hexagonal PaCuGe [P-6m2, hexagonal]
functional: r²SCAN
Pa 6d contribution to N(E_F) in states per eV per Pa atom: 0.27
Pa 5f contribution to N(E_F) in states per eV per Pa atom: 0.73
Cu 3d contribution to N(E_F) in states per eV per Cu atom: 0.062
Ge 4s contribution to N(E_F) in states per eV per Ge atom: 0.006
Ge 4p contribution to N(E_F) in states per eV per Ge atom: 0.019

rhombohedral AgUF6 [R-3, rhombohedral]
functional: r2SCAN+U shifted to the HSE06 gap
ordinary index n_o at 589 nm (E ⊥ c): 1.62
RI at 589 nm (along c): 1.69

trigonal Y3As2 [P-3m1, trigonal]
functional: r2SCAN+rVV10
position of the reflectivity dip: 510 nm
reflectance R(λ_dip): 21 %

trigonal Ti3TaGa2N2 [P3m1, trigonal]
functional: r²SCAN
optical absorption per unit volume of a small spherical particle in water between 400 and 700 nm: 13 μm²/μm³
optical absorption per unit volume of a small spherical particle in water between 700 and 1350 nm: 5.2 μm²/μm³